Simulation summary

(10-10) Y6FeSn2 surface (P-62m, hexagonal), 7.0 Å film / PBEsol / mean distance to the nearest neighbour: 2.962 Å / distance between the film's outermost nuclei: 5.208 Å / shortest distance between two atoms: 2.800 Å
(001) orthorhombic MnCoGe surface, 10.5 Å film / PBEsol / mean distance to the nearest neighbour: 2.374 Å / distance between the film's outermost nuclei: 9.310 Å / shortest distance between two atoms: 2.256 Å